First-principles data

indium(III) selenide (C2, #5) was studied in HSE06 with spin-orbit coupling, where its single-axis share of the spin texture at the conduction band minimum in HSE06 equals 63 %, its HSE06 spin splitting at the conduction band minimum equals 1 meV, its bandgap calculated using HSE06 with SOC equals 1.08 eV, its VB-edge spin splitting Δv from HSE06 equals 8 meV, its CBM Rashba splitting coefficient calculated with HSE06 equals 0.15 eV Å and its overall proportion of CBM spin polarization along one axis from HSE06 equals 51 %. In experiments on In2Se3 (phase not stated), the band gap is 1.3 eV.
LuAP (R3c, #161) was studied in r2SCAN with independent particles and HSE06's gap, where its Abbe number (νd) equals 60.3.
Within r2SCAN+rVV10, BaRhH2 (P4/mmm) is found to have a spin polarization of the current (negative for minority spin) of 0.0 %, a vF (rms) of 8.03 10⁵ m/s, a min. plasma freq. over all directions of 2.37 eV, a ρ × λ of 15.7 10⁻¹⁶ Ω m², a ρ0λ along the optimal transport axis of 11.3 10⁻¹⁶ Ω m² and a resistivity × electron MFP, worst axis of 67.8 10⁻¹⁶ Ω m².
perovskite NaMoO3 was studied in PBEsol, harmonic, where its minimum PBEsol ω_opt at Γ (< 0 if imaginary) equals 116 cm-1, its PBEsol maximum zone-center phonon frequency without the nonanalytic term equals 630 cm-1, its min ωph(q) over cell-doubling q (PBEsol, < 0 if imaginary) equals -72 cm-1, its largest imaginary phonon frequency from PBEsol (shown as negative, 0 if none) equals -72 cm-1, its PBEsol highest phonon frequency ω_max equals 864 cm-1 and its octahedral tilt mode frequency (PBEsol, negative if imaginary) equals -55 cm-1.
Within r2SCAN with independent particles and G0W0's gap, at long wavelengths, As8O11 (P1, #1) is found to have a zero-frequency birefringence at the independent-particle level of 0.111 and an independent-particle refractive index in the long-wavelength limit of 1.88.
LiAsP2O7 (P21) was studied in r2SCAN, where its volume equals 13.4 Å³/atom.
Within r2SCAN, LiCaFeN2 (P2_1/c, #14) is found to have a formation energy of -0.75 eV/atom.
Within PBEsol, from the optical spectrum, Ta6AuGa (Pm-3, #200) (wavelength: 633, thickness: 10) is found to have a free-carrier plasma energy of 3.81 eV.
Within r2SCAN+U, Li2NiF6 (P-31m) is found to have a G of 42 GPa and a Young's modulus E of 104 GPa.
Within r2SCAN, Li4UO5 (I4/m, #87) is found to have an electronic part of the relative permittivity (εel) of 4.00.
Within r2SCAN, NaSmNiO4 (I4mm, #107) is found to have a volume of 11.3 Å³/atom.
Li3Al3SiCl16 (P-43n) was studied in r2SCAN (remark: without LO-TO splitting), where its highest optical phonon frequency at Γ equals 605 cm-1.